Ca₄Mn₂Fe₇O₁₇ (P1); r2SCAN meta-GGA; computed band gap on the k-point mesh, which may exceed the true gap (0 if below 0.1 eV) 0.00 eV
AgTi₂MnF₁₀ (Fddd); r2SCAN meta-GGA; computed band gap on the k-point mesh, which may exceed the true gap (0 if below 0.1 eV) 0.00 eV
KFeVO₄ (Cmcm); PBE+U; computed band gap on the k-point mesh, which may exceed the true gap (0 if below 0.1 eV) 3.11 eV
Ba3CrAsSb2 (Cmce); GGA-PBE; computed band gap on the k-point mesh, which may exceed the true gap (0 if below 0.1 eV) 0.00 eV
Dy₁₈MnFe₂Bi₆ (Amm2); GGA-PBE (remark: 4f levels left out); computed band gap on the k-point mesh, which may exceed the true gap (0 if below 0.1 eV) 0.00 eV
Mo3NiC2 (P63/mmc); GGA-PBE; computed band gap on the k-point mesh, which may exceed the true gap (0 if below 0.1 eV) 0.00 eV
weberite-type Ag₂NiGaF₇; r2SCAN meta-GGA; computed band gap on the k-point mesh, which may exceed the true gap (0 if below 0.1 eV) 1.83 eV
Li₂CoOF₃ (C2/m); r2SCAN meta-GGA; computed band gap on the k-point mesh, which may exceed the true gap (0 if below 0.1 eV) 0.87 eV
Rb₂LiFe₃F₁₂ (C2/m); r2SCAN meta-GGA; computed band gap on the k-point mesh, which may exceed the true gap (0 if below 0.1 eV) 1.79 eV
Li₂Mn₅Si₄O₁₄ (P1); r2SCAN meta-GGA; computed band gap on the k-point mesh, which may exceed the true gap (0 if below 0.1 eV) 2.30 eV
Sr₂Co₃O₅ (C2/m); PBE+U; computed band gap on the k-point mesh, which may exceed the true gap (0 if below 0.1 eV) 1.26 eV
MgFeGeO4 (Pnma); r2SCAN meta-GGA; computed band gap on the k-point mesh, which may exceed the true gap (0 if below 0.1 eV) 0.37 eV
Ag2CoFeF7 (Ima2); PBE+U; computed band gap on the k-point mesh, which may exceed the true gap (0 if below 0.1 eV) 1.59 eV
MgVCrO₄ (C2/c); PBE+U; computed band gap on the k-point mesh, which may exceed the true gap (0 if below 0.1 eV) 1.86 eV
RbZnVF₆ (Imma); r2SCAN meta-GGA; computed band gap on the k-point mesh, which may exceed the true gap (0 if below 0.1 eV) 0.87 eV
Dy₂Mn₁₇C₃ (R3̄m); GGA-PBE (remark: 4f levels left out); computed band gap on the k-point mesh, which may exceed the true gap (0 if below 0.1 eV) 0.00 eV
Sr₄TiCr₂O₁₀ (Imm2); r2SCAN meta-GGA; computed band gap on the k-point mesh, which may exceed the true gap (0 if below 0.1 eV) 0.00 eV
RbV₃F₁₀ (Pmma); PBE+U; computed band gap on the k-point mesh, which may exceed the true gap (0 if below 0.1 eV) 2.21 eV
EuNi₉Si₄ (I4/mcm); PBE+U; computed band gap on the k-point mesh, which may exceed the true gap (0 if below 0.1 eV) 0.00 eV
Li3CuNi4O8 (C2/m); r2SCAN meta-GGA; computed band gap on the k-point mesh, which may exceed the true gap (0 if below 0.1 eV) 0.00 eV
Ba2Sr2V2O9 (P63/m); r2SCAN meta-GGA; computed band gap on the k-point mesh, which may exceed the true gap (0 if below 0.1 eV) 2.44 eV
Dy6NiSi2Se14 (P3); GGA-PBE (remark: 4f levels left out); computed band gap on the k-point mesh, which may exceed the true gap (0 if below 0.1 eV) 0.69 eV
Y₃Mn₈Pb₄ (P6₃mc); GGA-PBE; computed band gap on the k-point mesh, which may exceed the true gap (0 if below 0.1 eV) 0.00 eV
Tl5CrF9 (Pmc21); r2SCAN meta-GGA; computed band gap on the k-point mesh, which may exceed the true gap (0 if below 0.1 eV) 0.24 eV